Calculated properties

amorphous mixed oxide of indium, gallium and zinc in the atomic proportions 5:1:6, In atom (bonded to 5 O and 1 H; to 5 O without the defect; 2.24 Å from the defect) at an O vacancy with one H 2.7 Å away (charge -1; as H on metal; the missing O was bonded to 1 In, 1 Ga and 1 Zn; the metals nearest to the vacant site are Ga at 1.6 Å, Zn at 1.7 Å, In at 2.3 Å, Zn at 3.2 Å and Zn at 3.7 Å) by HSE06 on r²SCAN geometries (remark: such values missed their lab check, which had only other elements; a learned potential made the glass; it may ionize in a larger cell; metals trap two of the electrons, and in HSE06 such forms are almost never as stable as charge +1) -> C_Q(¹¹⁵In) 202 MHz
amorphous Si$_{3}$N$_{4}$ slab bearing 4.3 NH$_{2}$ and 4.3 NH per square nanometer of surface, etch step (*N)2(*NH)SiF + HF(g) + HF(g) → (*N)2SiF2 + *NH2 + HF(g) (HF breaking the Si-N back bond (to *NH), with a second HF as the proton's relay), at the Si that starts bonded to F at 1.61, N at 1.70, N at 1.78 and N at 1.82 Å, whose 1.70 Å bond breaks, 1.16 nm² cell by r²SCAN+rVV10 (remark: this method missed its lab check on barriers; a higher saddle may lie on the way; its edge-sharing tetrahedra may be unusually reactive; one patch of a glass that a learned potential made; one site of one small amorphous model; the path runs on past a lower adduct; the saddle covers only a later part of the step; the saddle covers only part of the step; the surface is metastable, as it has a lower form) -> activation energy E$_{a}$ of the reverse reaction from an intermediate 0.44 eV
Pd_5/c-TaN(100) (clean surface, distorted cubic substrate), unreacted with the surface by r²SCAN+rVV10 (remark: this method missed its lab check; rests on an intact structure that is metastable against reacting with the surface; the slab's magnetism may be an artefact; a soft, vacancy-free slab, unlike the real crystal) -> energy of the non-flat (heaped or upright) geometry referenced to the flat-lying geometry 0.64 eV
Zn$_{2}$SnO$_{4}$ (P$_{4122}$), with 12.5% of Zn replaced by In (3.1 × 10^21 cm^-3), periodic array of neutral dopants, site beside 4 O, at the undoped r2SCAN lattice, site symmetry 2, no spin-orbit coupling by HSE06 on r²SCAN geometries (remark: not checked against measurements; another form is close in energy, and other methods may prefer it) -> dopant-induced VB edge shift (host-core reference) -0.105 eV, band-unfolding weight of the VBM state 98 %, In character of the VBM 0.5 %, conduction-band shift ΔE$_{c}$ relative to the undoped crystal, aligned at the host cores -0.646 eV, Bloch spectral weight of the CB edge 97 %, projection of the CBM state onto In 13 %
gaseous CrO2Cl2, name: dichlorodioxochromium by binary-encounter-Bethe (BEB) theory on G0W0 levels//ωB97X-D3(BJ) (remark: not checked against measurements) -> total electron ionization cross section at 200 eV 10.2 Å², total electron ionization cross section at 500 eV 6.24 Å², total electron ionization cross section at 1000 eV 3.86 Å²
wurtzite AlN with Fe on 16.7% of the cation sites, stress-free, one quasi-random Al40Fe8N48 cell, uniform polarization reversal through the layered hexagonal structure by HSE06 on r²SCAN+rVV10 geometries (remark: not checked against measurements; an electronic state is unsure; a structure wasn't relaxed in its final electronic state) -> polarization switching barrier 209.0 meV per formula unit
O vacancy holding one H in amorphous In-Ti oxide (In:Ti = 5:1), Fermi level at the conduction band minimum, against ½O2 and ½H2 by HSE06 (remark: a learned potential made the glass; not checked against measurements; single trapped electrons weren't searched, and may be lower in hybrids) -> site-to-site standard deviation of the formation energy in charge state +1 0.32 eV
a-GaZnO (Ga:Zn = 5:1), O atom (bonded to 3 Ga; 3.31 Å from the defect) at an O vacancy (charge 0; the missing O was bonded to 3 Ga and 1 Zn; nearest metals Ga at 1.4 Å, Ga at 1.8 Å, Zn at 2.6 Å, Ga at 2.8 Å and Ga at 3.5 Å) by r²SCAN (remark: such values missed their lab check; a learned potential made the glass; includes a lasting rearrangement of the glass) -> ¹⁷O quadrupole coupling constant (C_Q) 4.89 MHz, EFG asymmetry parameter η 0.75
gas-phase CpH elimination InCp + CH$_{3}$OH → In(CH$_{3}$O) + HCp by r²SCAN-D4//ωB97X-D3(BJ) (remark: the same calculation in ωB97M-V missed its lab check on activation energies; the saddle lies below the separated products) -> ΔH‡(298 K) relative to separated reactants on the singlet surface 37.5 kJ mol⁻¹
B4 ZnO, In$_\text{Zn}$-H$_\text{i}$ associate, net spin 1 μB at charge +1 and 0 μB at charge 0, in a metastable form at charge 0 by DD-r²SCAN (remark: one charge is never the lowest (negative U); the pair isn't bound at some charges; such values missed their lab check) -> PL FWHM (0 K, hole capture, initial charge 0) 0.42 eV
clean Si$_{0.5}$Ge$_{0.5}$(100)-p(2×2) with buckled dimers, Cl atom (in CH3AlCl; bonded to Al, and to Si of the surface) of reacted AlMe2Cl (split into CH3AlCl (on Ge and Si) and CH3 (on Si)), coverage 0.82 per nm² by r²SCAN ΔSCF on r²SCAN+rVV10 geometries (remark: its lab check passed, but had no case like this; one random arrangement of the alloy; other products may be lower) -> Cl 2p3/2 BE (vs. E$_{vac}$ of the adsorbate-free surface, one-point calibration to experiment) 204.96 eV
trimethylgallium (TMGa) on clean Ru(10$\bar{1}$0), coverage 1.09 per nm², intact by r²SCAN+rVV10 (remark: at best metastable, as a reacted form is lower in r2SCAN+rVV10) -> shortest C-Ru bond length between adsorbate and surface 2.58 Å, largest Δd(C-H) on adsorption 0.025 Å, largest Δd(Ga-C) on adsorption -0.014 Å
bare RuO2(110), ordered monolayer of the sulfonic acid C12H26O3S (R-SO3H → RSO3* + H*, R = dodecyl, H* on a surface anion), 5.1 molecules per nm², 2 per cell by BEEF-vdW on rev-vdW-DF2 geometries (remark: not checked against measurements; r2SCAN+rVV10's magnetism here may be an artefact; not every molecule is bonded to the surface; protons moved, so the layer isn't quite the equation's product; without spin, though the layer may be magnetic) -> reaction energy per molecule relative to the uncoated surface and gas-phase molecules (negative = favorable) -2.27 eV
SiH$_{3}$N(CH$_{3}$)$_{2}$ on Si-terminated PtSi(011) (cell axes b < a < c) pre-covered with 6.3 Cl/nm², 1.58 nm² cell by RPBE//rev-vdW-DF2 (remark: the same calculation in rev-vdW-DF2 missed its lab check on clean surfaces; it binds differently on the clean surface) -> shift in adsorption energy vs. the clean surface (positive if weaker) 0.61 eV
H$_{2}$O$_{2}$/HF(aq) oxidation of Si(OH)$_{3}$-H (Si-H bond), 3 further explicit waters, etchant at 1 mol/L, its parts already together, multistep oxidation by DLPNO-CCSD(T)/CBS//B3LYP-D4 plus ωB97M-V/SMD solvation (remark: this method missed its lab check) -> Gibbs free energy barrier at 25 °C (largest rise from the reactants or any preceding minimum) 117.6 kJ mol⁻¹, decadic logarithm of the Eyring–Polanyi rate per bond in s⁻¹ at 25 °C with the pre-formed etchant complex at 1 mol dm⁻³ -7.8
pristine ($\bar{1}$11) facet of m-ZrO$_{2}$, surface Zr atom (bonded to 6 O, and to I of the adsorbate; 1.4 Å below the adsorbate-free surface's top heavy atom; one of 4 alike) beside intact adsorbed HfI4, coverage 0.75 per nm² by PBEsol ΔSCF on r²SCAN+rVV10 geometries (remark: its lab check passed, but had no case like this; its calibration, in a metal, may not carry over; less sure for a transition metal in a compound) -> Zr 3d5/2 BE (vs. E$_{vac}$ of the adsorbate-free surface, one-point calibration to experiment) 186.20 eV
surface reaction Si$_{3}$H$_{8}$* → SiH$_{3}$SiHSiH$_{3}$* + H* over IrSi(011), Si-terminated, axes b < a < c, with a preadsorbed F density of 5.1 per nm², 1.57 nm² cell by optB88-vdW//rev-vdW-DF2 (remark: the same calculation in rev-vdW-DF2 missed its lab check on clean surfaces' barriers; any barrier to entering the layer is left out; the saddle is mainly another motion than the bond's breaking) -> E$_{TS}$ relative to the gas-phase reactant -0.95 eV
O interstitial defect in amorphous In$_{2}$O$_{3}$, at a site where it rests at charge 0 as a peroxide ion, with O bonded to In at 2.17 Å, In at 2.46 Å, In at 2.46 Å, and O bonded to In at 2.12 Å, In at 2.22 Å by r²SCAN (remark: a learned potential made the glass; not checked against measurements, and a related check on crystals missed; one site in one model; may include the glass's own relaxation; includes a lasting rearrangement of the glass) -> (0/2-) thermodynamic transition level above the valence band edge 0.45 eV
Si dangling bond (backed by three O) with added NH2 near the interface of nitrided SiO2 on Si(001), 5.9 Å into the amorphous SiO2 from interface 1 by HSE06 (remark: one site in one model) -> net spin moment, q = 0 0.00 Bohr magnetons
H/Ge(111) at a coverage of one H on every top-layer Ge atom, etch step (*Ge)3Ge(CH3) + H2O(g) → (*Ge)2Ge(CH3)(OH) + *GeH (H2O breaking the Ge-Ge back bond), 1.25 nm² cell by transition-state theory on RPBE//r²SCAN+rVV10 (remark: r2SCAN+rVV10 missed its lab check on barriers) -> log10 reaction rate (s⁻¹ per free site, from gas, 1 Torr, 25 °C) -39.1, log10 reaction rate (s⁻¹ per free site, from gas, 1 Torr, 250 °C) -21.6, log10 reaction rate (s⁻¹ per free site, from gas, 1 Torr, 600 °C) -12.1
interstitial H near the interface of SiO2 on relaxed Si0.25Ge0.75(001), 8.7 Å into the Si0.25Ge0.75 from interface 1, bonded to 1 Ge + 1 Si at charge +1, bonded to 1 Si at charge -1 by HSE06 (remark: one site in one model; its depth differs with its charge) -> net spin moment, q = -1 0.00 Bohr magnetons, closest-neighbor bond length of the H atom, to Si, charge state -1 1.589 Å, q$_{IAO}$(H), charge state -1 -0.21 e
a Ge vacancy near the interface of GeO2 on Ge(001), 0.9 Å into the Ge from interface 1, at a site bonded to 2 Ge + 2 O by HSE06 (remark: one site in one model; one charge is only metastable; the defect moves or rebonds away from this site; includes a wider rearrangement of the stack; not converged with the cell's size; this method missed its lab check; includes rebonding) -> 1D configuration coordinate offset ΔQ, charge states 0/-2 18.1 amu^½ Å
interstitial H in amorphous In-Ta oxide (In:Ta = 5:1) by DD-PBE0 (remark: a learned potential made the glass; not checked against measurements; single trapped electrons weren't searched, and may be lower in hybrids) -> SD over sites of the (+1/-1) CTL (hydridic H only at q = -1) 0.20 eV
layered hexagonal phase of ZnO with indium on 8.33% of the cation sites and a compensating cation-vacancy concentration of 4.17% of those sites, constrained to stay flat, stress-free, one quasi-random Zn42In4O48 cell by r²SCAN+rVV10 -> cell volume per cation 22.91 Å³, lattice parameter ratio c/a 1.303
the aqueous cleavage of the Ge-O bond of GeF3-OSi(OH)3 (a cluster model of a silicate of Ge) by H2O2 (keeping its O-O bond), 3 further explicit waters, etchant at 1 mol/L, associative path by ωB97M-V/SMD//B3LYP-D4 (remark: this method missed its lab check) -> electronic energy of the fourth transition state (Ge–O bond breaking) with respect to the isolated reactants -68.6 kJ mol⁻¹, electronic energy of the post-reactive complex measured from the reactants at infinite separation -75.2 kJ mol⁻¹
gaseous SnH2Me, name: dihydrido(methyl)tin by binary-encounter-Bethe (BEB) theory on G0W0 levels//ωB97X-D3(BJ) (remark: this method missed its lab check) -> total electron-impact ionization cross section at the peak 8.73 Å²
*CCH$_{2}$CHCC → *CCHCHCC + *H over Ir(100) by rev-vdW-DF2 -> d(C–H) at the transition state for the bond being cleaved 1.46 Å, magnitude of the TS imaginary frequency with the slab atoms held fixed 795 cm⁻¹, q$_{Bader}$(ads) at the TS -0.69 e, zero-point vibrational energy correction to the forward reaction barrier -0.15 eV
4H-SiC [P6$_{3}$mc], B$_\text{C}$-P$_\text{Si}$ associate, 4H polytype, charge +1, spin 1/2, on the quasi-cubic site of C and the quasi-cubic site of Si, about C1 symmetry by r²SCAN on HSE06 geometries -> summed spin population Σρ(B) 0.27 electrons, summed spin population Σρ(C) 0.59 electrons, summed spin population Σρ(P) 0.00 electrons, summed spin population Σρ(Si) 0.14 electrons
SiO$_{2}$ with an underlying Si$_{3}$N$_{4}$ layer, N atom (bonded to 1 H at 1.01 Å, 1 P at 1.70 Å and 1 Si at 1.73 Å; bonded to the added P; 0.5 Å into the amorphous Si3N4 from the interface) at a Si dangling bond (backed by three N) with P in place of the Si (charge 0; 2.1 Å into the amorphous Si3N4 from the interface) in a stack by r²SCAN ΔSCF on HSE06 geometries (remark: atoms' shifts narrowly missed their lab check; one small model of the interface) -> E$_{B}$(N 1s, with defect) − E$_{B}$(N 1s, same atom without defect) 0.23 eV
a-InZnO (In:Zn = 1:1), O atom (bonded to 2 In and 2 Zn at 1.96 to 2.22 Å), defect-free, quenched sample 5 by r²SCAN with semicore states (remark: such values missed their lab check; a learned potential made the glass) -> ¹⁷O quadrupole coupling constant (C_Q) 3.77 MHz
H interstitial near where Al$_{2}$O$_{3}$ meets the (0001) face of Al$_{0.25}$Ga$_{0.75}$N, 2.4 Å into the Al0.25Ga0.75N from interface 2, the N face, (000-1), of Al0.25Ga0.75N against Al2O3, bonded to 1 N at charge +1, bonded to 2 Al + 1 Ga at charge -1 by HSE06 (remark: one site in one model; this method missed its lab check; includes rebonding) -> 1D configuration coordinate offset ΔQ, charge states +1/-1 5.5 amu^½ Å
amorphous mixed oxide of indium, gallium and zinc in the atomic proportions 2:1:1, O atom (bonded to 2 In and 2 Zn; 3.05 Å from the defect) at an O vacancy (charge 0; the missing O was bonded to 3 In and 1 Zn; nearest metals In at 1.8 Å, Zn at 2.1 Å, In at 2.3 Å, In at 2.3 Å and Ga at 3.3 Å) by r²SCAN (remark: such values missed their lab check; a learned potential made the glass; the sign means little, as η is near 1) -> ¹⁷O quadrupole coupling constant (C_Q) -2.19 MHz, EFG asymmetry parameter η 0.98